DFT results

## Cl-terminated Si<sub>0.5</sub>Ge<sub>0.5</sub>(100)-(2×1) (one Cl per dimer atom), recoil ejection of GeCl from the surface, kick along the outward normal to the group GeCl as a whole, which has 1 Ge-Ge and 2 Ge-Si bonds to the surface and whose Ge lies 2.07 Å below the highest atom, 1.22 nm² cell at 0 K
r2SCAN+rVV10 on r2SCAN geometries results
remark: not checked against measurements
unrelaxed removal energy of neutral GeCl (all atoms fixed): 5.53 eV

## pristine Si(100) in the p(2×2) buckled-dimer reconstruction after an uptake of 1.7 HBr nm⁻², recoil ejection of Br from the surface, outermost Br atom with 1 Br-Si bond to the surface, recoil along the outward surface normal, 1.18 nm² cell, 0 K
r2SCAN results
remark: this method missed its lab check on differences between elements' cohesive energies
unrelaxed binding energy of Br (cost of removal as a neutral atom, all atoms fixed): 3.64 eV

## initially bare TiN(100), then modified (added F: 1.4 per nm²), recoil ejection of F from the surface, kick along the outward normal to the F atom, which has 1 F-Ti bond to the surface and is outermost, 0.71 nm² cell at 0 K
r2SCAN+rVV10 on r2SCAN geometries results
remark: not checked against measurements
unrelaxed binding energy of F (cost of removal as a neutral atom, all atoms fixed): 6.16 eV

## α-cristobalite SiO2(101) with 4.9 single silanols per nm², then modified (added HCl: 1.2 per nm²), recoil ejection of Cl from the surface, kick along the outward normal to the Cl atom, which has no covalent bonds to the surface and is outermost, 1.63 nm² cell at 0 K
PBEsol on r2SCAN geometries results
remark: not checked against measurements; it's an ion on the surface but leaves neutral, so this includes moving an electron
unrelaxed binding energy of Cl (cost of removal as a neutral atom, all atoms fixed): 5.84 eV

## β polymorph of Si<sub>3</sub>N<sub>4</sub> with 4.5 NH<sub>2</sub> and 4.5 NH per nm² on its (10-10) facet, recoil ejection of NH2 from the surface, outward momentum normal to the surface imparted to the entire NH<sub>2</sub> moiety, attached via 1 N–Si bond with its N lying 0.52 Å beneath the topmost atom, 1.32 nm² simulation cell, 0 K
PBEsol on r2SCAN geometries results
remark: not checked against measurements
unrelaxed removal energy of neutral NH<sub>2</sub> (all atoms fixed): 5.08 eV

## amorphous HfO2 with 6.7 OH per nm², then modified (OH replaced by Cl: 0.8 per nm²), recoil ejection of Cl from the surface, outermost Cl atom with 1 Cl-Hf bond to the surface, recoil along the outward surface normal, 1.19 nm² cell, 0 K
RPBE on r2SCAN geometries results
remark: not checked against measurements; a learned potential made the glass
unrelaxed binding energy of Cl (cost of removal as a neutral atom, all atoms fixed): 5.34 eV